Calculated properties

When Be-doped monoclinic Hf0.5Zr0.5O2 (P21/c) with Be on 6.25% of cation sites and charge-compensating vacancies on 3.12% of O sites (zero external stress, random alloy modelled by one Hf15Zr15Be2O62 SQS) is calculated with DFT-HSE06 (remark: not checked against measurements), the tr(ε∞)/3 is 4.23.

When ZrO2:(Ga,F) in the polar Pca2₁ phase, 12.5% cation-site Ga and 6.25% anion-site F (zero external stress, random alloy modelled by one Zr28Ga4O60F4 SQS) is calculated with r2SCAN+rVV10 (remark: not checked against measurements), the tr(ε∞)/3 is 4.79.

We ran r2SCAN+rVV10 on Ti-substituted ZrO2 (monoclinic, P21/c) with a Ti cation fraction of 37.5% (zero external stress, random alloy modelled by one Zr20Ti12O64 SQS) (remark: not checked against measurements) and found that its tr(ε∞)/3 is 5.49.

We ran DFT-PBEsol on Y,F-codoped monoclinic Hf0.5Zr0.5O2 (P21/c) with Y on 6.25% of cation sites and F on 3.12% of anion sites (zero external stress, random alloy modelled by one Hf15Zr15Y2O62F2 SQS) (remark: not checked against measurements) and found that its tr(ε∞)/3 is 4.99.

When Pca21-phase Hf0.5Zr0.5O2 doped with 6.25% Y and 6.25% Ga (cation-site basis) and containing 3.12% compensating O vacancies (O-site basis) (zero external stress, random alloy modelled by one Hf14Zr14Y2Ga2O62 SQS) is calculated with r2SCAN+rVV10 (remark: not checked against measurements), the tr(ε∞)/3 is 4.74.

We ran DFT-PBEsol on Nd-doped monoclinic HfO2 (P21/c) with Nd on 18.8% of cation sites and charge-compensating vacancies on 4.69% of O sites (zero external stress, random alloy modelled by one Hf26Nd6O61 SQS) (remark: not checked against measurements) and found that its tr(ε∞)/3 is 4.81.

When the tetragonal (P42/nmc) phase of ZrO2 doped with In on 6.25% of cation sites, with 1.56% of the O sites vacant for charge compensation (zero external stress, random alloy modelled by one Zr30In2O63 SQS) is calculated with DFT-HSE06 (remark: not checked against measurements), the tr(ε∞)/3 is 4.69.

We ran r2SCAN+rVV10 on the polar Pca2₁ phase of HfO2 with 6.25 cat.% Ti ((111) film, +3% biaxial strain, one Hf30Ti2O64 SQS) (remark: not checked against measurements) and found that its tr(ε∞)/3 is 4.80.

When the tetragonal polymorph of ZrO2 (P42/nmc) with 3.12% of its cation sites taken by Lu and 3.12% by Nb (zero external stress, random alloy modelled by one Zr30LuNbO64 SQS) is calculated with r2SCAN+rVV10 (remark: not checked against measurements), the tr(ε∞)/3 is 5.11.

When Hf0.5Zr0.5O2:(La,F) in the polar Pca2₁ phase, 3.12% cation-site La and 1.56% anion-site F (zero external stress, random alloy modelled by one Zr16Hf15LaO63F SQS) is calculated with DFT (LDA) (remark: not checked against measurements), the tr(ε∞)/3 is 5.29.

When Ba- and Nb-codoped o-ZrO2 (Pca2₁), Ba at 3.12% and Nb at 6.25% of the cation sublattice (zero external stress, random alloy modelled by one Zr29Nb2BaO64 SQS) is calculated with DFT (LDA) (remark: not checked against measurements), the tr(ε∞)/3 is 5.61.

When monoclinic (P21/c) HfO2 with La on 6.25% of the cation sites and Nb on 6.25% of the cation sites (stress-free, one quasi-random Hf28La2Nb2O64 cell) is calculated with r2SCAN+rVV10 (remark: not checked against measurements), the tr(ε∞)/3 is 4.71.

When Sr-doped monoclinic HfO2 (P21/c) with Sr on 6.25% of cation sites and charge-compensating vacancies on 3.12% of O sites (zero external stress, random alloy modelled by one Hf30Sr2O62 SQS) is calculated with DFT-PBEsol (remark: not checked against measurements), the tr(ε∞)/3 is 4.82.

We ran r2SCAN+rVV10 on Sn-substituted ZrO2 (monoclinic, P21/c) with a Sn cation fraction of 25% (zero external stress, random alloy modelled by one Zr24Sn8O64 SQS) (remark: not checked against measurements) and found that its tr(ε∞)/3 is 4.72.

We ran DFT-r2SCAN on the tetragonal P42/nmc phase of HfO2 with Al (6.25% of cation sites) and Ti (3.12% of cation sites), charge-balanced by vacancies on 1.56% of the O sublattice (zero external stress, random alloy modelled by one Hf29Al2TiO63 SQS) (remark: not checked against measurements; the tetragonal cell is distorted, and is tetragonal only on average) and found that its tr(ε∞)/3 is 4.64.

We ran DFT-r2SCAN on tetragonal (P42/nmc) HfO2 with Sc on 6.25% of the cation sites and W on 3.12% of the cation sites (stress-free, one quasi-random Hf29Sc2WO64 cell) (remark: not checked against measurements; the tetragonal cell is distorted, and is tetragonal only on average) and found that its tr(ε∞)/3 is 4.73.